Simulation summary

According to DFT-r2SCAN, monoclinic Sn2Ni3CoY4 [Cm] has a cell volume per atom of 20.1 Å³ per atom.
According to DFT-PBEsol, Co2Ni2Cu3 [Imm2] (-1.5% uniaxial strain along [001]) has an electronic density of states near the Fermi level (within about 0.2 eV) of 1.063 states/eV per atom, a spin polarization around the Fermi energy of -67.14 %, a highest spin magnetic moment among all atomic sites of 1.666 μB, a strain energy Es of 1.893 meV atom⁻¹ and an axial stress under uniaxial loading (tensile positive) of -3.914 GPa.
At the DFT-r2SCAN level, PbSi5C3Ge3 [P3m1] shows a cell volume per atom of 16.0 Å³ per atom.
At the DFT-HSE06 level, TiPt4Al3 [P4/mmm] shows an electronic density of states near the Fermi level (within about 0.2 eV) of 0.320 states/eV per atom.
According to DFT-PBEsol, CsScH2P2O8 [P21/c] (+4.5% uniaxial strain along [100]) (remark: without LO-TO splitting) has a highest-frequency Γ mode without LO–TO splitting of 3386 cm^-1.
At the PET-MAD-S 1.6 (machine-learned potential) level, tetragonal Ga3Ag4MgCa2 [P-4m2] shows a ΔEf of -0.31 eV per atom.
According to DFT-PBEsol, zincblende magnesium telluride has an orientationally averaged electronic relative permittivity εr,∞ of 5.583, a directionally averaged long-wavelength refractive index of 2.363 and a birefringence Δn (ne − no) of 0.000.
At the DFT-PBEsol level, trigonal PbHgF6 [P-3] shows a ΔEf of -1.64 eV per atom.
According to DFT-PBEsol, rhombohedral AlGa6N3As4 [R3m] has a cell volume per atom of 15.8 Å³ per atom.
At the DFT-PBEsol level, trigonal PtCo [P-3m1] (+0.5% biaxial strain in the (0001) plane) shows an average in-plane normal stress (+ tensile, − compressive) of 2.486 GPa.
According to rSCAN, rhombohedral ordered PbSnSe0.25Te1.75 [R3m] (remark: doubtful) has a conduction-band effective mass of 0.14 m_0.
At the r2SCAN+rVV10 level, monoclinic Ni5Cu5Co2 [C2/m] shows a calculated electronic band gap of 0.00 eV.